Simulation summary

Crystal & Symmetry & Functional & Result \\
\hline
Mn1 Na5 S4 & Pmmn & r2SCAN & magnetization 0.19 T \\
Cu2 Mn1 S4 Zn1 & I$\bar{4}$2m & r2SCAN & magnetization 0.24 T; degree of spin polarisation at the Fermi energy 100 % \\
CsAmNb2O7 & Pmc21 & r2SCAN & magnetization 0.42 T \\
Co1 Sc6 Zn3 & P2$_{1}$/m & r2SCAN & magnetization 0.041 T; degree of spin polarisation at the Fermi energy 34 % \\